Calculated properties

Within r²SCAN, an O atom (bonded to 4 In; to 4 In and 1 Zn without the defect; 2.88 Å from the defect) at interstitial H (charge +1; as a hydroxyl; nearest metals Zn at 2.6 Å, Ga at 2.6 Å, Zn at 2.7 Å, In at 2.8 Å and In at 3.2 Å) in non-crystalline InGaZnO₄ formed by cooling at 3 kelvin per picosecond (remark: such values missed their lab check; a learned potential made the glass; includes a lasting rearrangement of the glass; the sign means little, as η is near 1) is found to have a quadrupole coupling C_Q of ¹⁷O of -1.64 MHz and a field-gradient asymmetry η of 0.99.

CCHCHCHCC* → CCHCHCHC* + C* on Rh(211) was studied in r²SCAN+rVV10//rev-vdW-DF2 (remark: not checked against measurements; the slab's lower magnetic state isn't used), where its reaction energy (each species adsorbed separately) equals -0.75 eV.

The reaction C5H7O2* + H2O → Hacac + OH* at a full inhibitor layer of acetylacetone (enol) (bound by Hacac + OH* → C5H7O2* + H2O; 2.0 per nm²) on a-TiO₂ slab with 4.1 surface OH per nm² (cell footprint 1.46 nm²) was studied in rev-vdW-DF2//r²SCAN+rVV10 (remark: r2SCAN+rVV10 missed its lab check on layers' densities and losses; one patch of a glass that a learned potential made), where its activation barrier (from the adsorbed state) equals 0.70 eV, its transition-state energy (relative to the separated reactants) equals 0.06 eV, its reaction energy (from the separated reactants to the adsorbed products) equals -0.01 eV, its reaction energy (from the separated reactants to the separated products) equals 0.66 eV and its desorption energy of the gaseous product equals 0.67 eV.

The etch step (*N)2(*NH)SiF + CH2F2(g) → (*N)2SiF2 + *NH(CH2F) (CH2F2 breaking the Si-N back bond (to *NH)) on β-Si3N4(0001) with 6.0 NH2 and 6.0 NH per nm² (1.50 nm² cell) was studied in transition-state theory on RPBE//r²SCAN+rVV10 (remark: r2SCAN+rVV10 missed its lab check on barriers), where its log10 of the rate of crossing the barrier in s⁻¹ (from the gas at 1 Torr, per free site, 25 °C) equals -79.5, its log10 of the rate of crossing the barrier in s⁻¹ (from the gas at 1 Torr, per free site, 250 °C) equals -45.2 and its log10 of the rate of crossing the barrier in s⁻¹ (from the gas at 1 Torr, per free site, 600 °C) equals -26.7.

Within PBEsol ΔSCF on r²SCAN+rVV10 geometries, a Cl atom (bonded to Ge of the surface) of the adsorbed product of the step HfCl4 → HfCl3* + Cl* on bare Ge(100) slab with p(2×2) dimer buckling (surface coverage 0.78 nm⁻²) (remark: its lab check passed, but had no case like this; the product may have lower forms) is found to have a core-level Cl 2p3/2 binding energy (from the vacuum level of the adsorbate-free surface, calibrated to one measured line) of 202.92 eV.

sphalerite-structure GaN:(Zn,Nb) with 8.33 at.% Zn and 4.17 at.% Nb relative to all cations (no applied stress, one SQS realization with cell contents Ga₄₂Zn₄Nb₂N₄₈) was studied in LDA (remark: not checked against measurements), where its lattice constant a equals 4.479 Å.

An O atom (bonded to 1 In and 3 Ga; 3.35 Å from the defect) at interstitial H (charge +1; as a hydroxyl; nearest metals Ga at 2.4 Å, In at 2.4 Å, Zn at 2.5 Å, Ga at 2.6 Å and Ga at 2.9 Å) in amorphous oxide with a metal composition of In:Ga:Zn = 2:3:1 was studied in LAK on r²SCAN geometries (remark: such values missed their lab check; a learned potential made the glass), where its quadrupole coupling C_Q of ¹⁷O equals 3.36 MHz.

Within rev-vdW-DF2//r²SCAN+rVV10, Cl2 adsorbed on amorphous SiO2 with 4.1 Si-CH3 per nm² (coverage 0.69 per nm², intact) (remark: not checked against measurements; one small patch, and a learned potential made the glass; at best metastable, as a reacted form is lower in r2SCAN+rVV10) is found to have an adsorption energy (negative if bound) of -0.35 eV.

oxygen atom at a regular site near the amorphous Al₂O₃/amorphous In₃GaZn₂O₈ interface (1.4 Å into the amorphous Al2O3 from interface 2, total charge +1, reaction: O-H → H on another O, sought towards the channel's middle) was studied in HSE06 + transition-state theory with a kT/h prefactor (remark: one path at one site in one model; not checked against measurements), where its log10 of the zero-point-corrected forward rate per second (at 125 °C) equals 5.1, its log10 of the zero-point-corrected forward rate per second (at 400 °C) equals 8.5, its log10 of the zero-point-corrected reverse rate per second (at 125 °C) equals -11.6 and its log10 of the zero-point-corrected reverse rate per second (at 400 °C) equals -1.4.

charge-compensated Mn-doped tetragonal Hf₀.₅Zr₀.₅O₂ (P42/nmc) with Mn on 9.38% of cation sites and vacancies on 4.69% of O sites (no applied stress, one SQS realization with cell contents Zr₁₅Hf₁₄Mn₃O₆₁) was studied in HSE06 on r²SCAN+rVV10 geometries (remark: the same calculation in r2SCAN+rVV10 missed its lab check; the tetragonal cell is distorted, and is tetragonal only on average; an electronic state is unsure), where its energy relative to the polar Pca21 phase equals -30.1 meV per formula unit.

The reaction [C2H5O]* + Mo(NtBu)2(NMe2)2 → NMe2* + [C2H5O]Mo(NtBu)2(NMe2) (Mo(NtBu)2(NMe2)2 = bis(tert-butylimido)bis(dimethylamido)molybdenum) at a full inhibitor layer of ethanol (bound by EtOH + OH* → C2H5O* + H2O; 5.4 per nm²) on a-Al₂O₃ slab with 7.2 surface OH per nm² (cell footprint 1.11 nm²) was studied in optB88-vdW//r²SCAN+rVV10 (remark: not checked against measurements; from a constrained structure, not a true saddle; one patch of a glass that a learned potential made; the constraint may raise the top; the products lie above the transition state; the slab has a lower form), where its transition-state energy (relative to the separated reactants) equals 0.70 eV.

Within RPBE//r²SCAN+rVV10, a neutral Ge atom on Si's site in clean Si(001)-2×1, strained by +1.5% in its plane (2.44 nm² cell) (remark: r2SCAN+rVV10 missed its lab check) is found to have a segregation energy from the ninth atomic layer to the sixth atomic layer (negative if favourable) of 0.00 eV.

C_N in Si₂ON₂ [Cmc2₁, no. 36] was studied in r²SCAN, where its distance from the C atom to its nearest neighbour, Si (charge +1) equals 1.83 Å and its displacement of the C atom from the lattice site (charge +1) equals 0.05 Å.

Within optB88-vdW//rev-vdW-DF2, the reaction Mo((CH3)3CN)2(N(CH3)2)2* → Mo((CH3)3CN)2(N(CH3)2)* + N(CH3)2* on Mo(321) (remark: this method puts whole depositions too far uphill) is found to have a reaction energy (each species adsorbed separately) of -2.49 eV.

layered hexagonal (held flat) GaN with Zn on 4.17% of the cation sites and Nb on 2.08% of the cation sites (stress-free, one quasi-random Ga45Zn2NbN48 cell) was studied in r²SCAN+rVV10 (remark: not checked against measurements), where its energy relative to the wurtzite phase equals 442.1 meV per formula unit.

Within HSE06 on r²SCAN geometries, an H atom (neighbours Ga at 1.61 Å (which has 4 O), In at 2.11 Å (3 O); nearest O at 2.44 and 2.56 Å) at an O vacancy holding one H (charge 0; as H on metal; the missing O was bonded to 1 In and 3 Ga; nearest metals Ga at 2.1 Å, In at 2.1 Å, Ga at 2.3 Å, Ga at 2.4 Å and Ga at 3.3 Å) in amorphous In-Ga oxide (In:Ga = 1:2) (remark: a learned potential made the glass; this form is never the stable one in HSE06) is found to have a net s spin on the atom (in its PAW sphere) of 0.016 electrons.